DFT results

At the hybrid DFT (HSE06) level, TlMgSbBr<sub>6</sub> (P312) (at 1 GPa) shows a CBM effective mass of 0.98 m_0.

According to rVV10, C<sub>2</sub>H<sub>6</sub>N<sub>10</sub>O<sub>2</sub> (P-1) (at 3 GPa) (remark: doubtful: two programs disagree under rVV10) has a CBM effective mass of 2.95 m_0.

At the r2SCAN+D3(BJ) level, LaH2Cl (R-3m) shows a CBM effective mass of 2.50 m_0.

According to TASK, K<sub>2</sub>TaNbO<sub>6</sub> (Cm) (+1% uniaxial strain along [001]) (remark: doubtful) has a CBM effective mass of 0.69 m_0.

According to DFT (r2SCAN), Cd<sub>3</sub>Zn<sub>4</sub>S<sub>5</sub>Se<sub>2</sub> (R3m) has a CBM effective mass of 0.16 m_0.

According to hybrid DFT (HSE06), In<sub>5</sub>AlAs<sub>2</sub>P<sub>4</sub> (P1) (-0.5% biaxial strain in the (010) plane) has a CBM effective mass of 0.09 m_0.

According to DFT (r2SCAN), CaAlF5 (Immm) (on the lattice of CaCoF5) has a CBM effective mass of 0.60 m_0.

According to DFT (PBEsol), nickel orthosilicate spinel (+3% biaxial strain in the (001) plane, other dimensions held) (remark: doubtful) has a CBM effective mass of 1.01 m_0.

At the DFT (PBEsol) level, BeMg<sub>3</sub>S<sub>4</sub> (I-42m) shows a CBM effective mass of 0.44 m_0.

According to hybrid DFT (HSE06), NiO (R-3m) (+1.5% uniaxial strain along [1-100], other dimensions held) (remark: doubtful) has a CBM effective mass of 0.97 m_0.

According to DFT (r2SCAN), Tl2GeSe3 (P-1) (-1.5% biaxial strain in the (001) plane) has a CBM effective mass of 0.40 m_0.

At the SCAN level, CdMnS<sub>2</sub> (Cm) (-0.5% biaxial strain in the (100) plane) shows a CBM effective mass of 0.26 m_0.

According to DFT (r2SCAN), Al<sub>3</sub>B<sub>2</sub>As<sub>4</sub>Sb (Cm) has a CBM effective mass of 0.33 m_0.

At the OFR2 level, C<sub>10</sub>H<sub>2</sub>F<sub>4</sub>O<sub>2</sub>Se (P-1) shows a CBM effective mass of 1.09 m_0.

Measurements on MoS2 (P63/mmc) find an electron mass of 0.85 m_e (approximate, electron-doped surface layer, density of order 1e13 cm-2, ARPES). At the DFT-LDA level, 3R-molybdenum disulphide (+1.5% shear strain between [1-100] and [0001]) (remark: doubtful) shows a CBM effective mass of 0.58 m_0.

At the DFT (PBEsol) level, ScTaN<sub>2</sub>O (Fmmm) shows a CBM effective mass of 0.88 m_0.